1. rhombohedral ZnCuS$_2$ [R3m, #160]: DFT (r2SCAN) ρ 4.36 g cm⁻³, E$_{compound}$ − E$_{competing}$ phases 47 meV/atom, crystal binding energy relative to isolated atoms 3.41 eV/atom, electronic DOS g(E$_F$) 0.46 per eV per atom
2. orthorhombic Sn$_3$ZrO$_8$ [Pmmm, #47]: DFT (r2SCAN) ρ 6.47 g cm⁻³, E$_{compound}$ − E$_{competing}$ phases 22 meV/atom, crystal binding energy relative to isolated atoms 5.50 eV/atom
3. monoclinic VCoO$_4$ [P2/c, #13]: r²SCAN+U ρ 5.33 g cm⁻³, E$_{compound}$ − E$_{competing}$ phases 73 meV/atom
4. rhombohedral GaVB$_2$O$_6$ [R-3, #148]: DFT (r2SCAN) ρ 4.51 g cm⁻³, E$_{compound}$ − E$_{competing}$ phases 2 meV/atom, crystal binding energy relative to isolated atoms 6.18 eV/atom
5. AlTi$_2$C MAX phase [P6$_3$/mmc, #194]: DFT (r2SCAN) ρ 4.04 g cm⁻³, E$_{compound}$ − E$_{competing}$ phases -13 meV/atom, crystal binding energy relative to isolated atoms 5.94 eV/atom, electronic DOS g(E$_F$) 0.31 per eV per atom [experimental value: density 4.1 g/cm³ (211 MAX phase)]
6. Mg6B2N [P-6m2]: DFT (r2SCAN) ρ 2.16 g cm⁻³, E$_{compound}$ − E$_{competing}$ phases 55 meV/atom, crystal binding energy relative to isolated atoms 3.32 eV/atom, electronic DOS g(E$_F$) 0.20 per eV per atom
7. monoclinic AuAgSiSe$_3$ [Cc, #9]: DFT (r2SCAN) ρ 6.32 g cm⁻³, E$_{compound}$ − E$_{competing}$ phases 25 meV/atom, crystal binding energy relative to isolated atoms 3.40 eV/atom
8. Fe2OsTe6 [P-31m]: DFT (r2SCAN) ρ 8.96 g cm⁻³, E$_{compound}$ − E$_{competing}$ phases 78 meV/atom, crystal binding energy relative to isolated atoms 3.48 eV/atom